First-principles data

Q: What does DFT (r2SCAN) give for ScAgAl (#189)?
A: The abs. cross section per particle volume (small sphere in water, 400–700 nm) is 18 μm²/μm³ and the abs. cross section per particle volume (small sphere in water, 700–1350 nm) is 4.6 μm²/μm³.

Task: estimate the DFT (r2SCAN) result for In12Sn6Bi (#166).
Answer: In-5s N(E_F) per eV per In atom 0.12, In-5p N(E_F) per eV per In atom 0.28, Sn-5s N(E_F) per eV per Sn atom 0.073, Sn-5p N(E_F) per eV per Sn atom 0.34, Bi-6s N(E_F) per eV per Bi atom 0.036 and Bi-6p N(E_F) per eV per Bi atom 0.46

Q: What does r2SCAN+rVV10 give for CoAuTe4 (P2/m)?
A: The average partial charge on cobalt by Bader partitioning is 0.18 e, the average partial charge on gold by Bader partitioning is -0.28 e and the average partial charge on tellurium by Bader partitioning is 0.02 e.

Q: What does DFT (r2SCAN) give for YZrPt6 (#123)?
A: The plasma frequency is 3.64 eV, the RMS Fermi velocity is 4.53 ×10⁵ m/s, the electrical resistivity times electron MFP is 19.1 ×10⁻¹⁶ Ω m², the ω_p,min is 3.40 eV, the maximum Drude plasma frequency is 3.75 eV and the product of bulk resistivity and mean free path (ρ_0λ) along the optimal axis is 18.4 ×10⁻¹⁶ Ω m².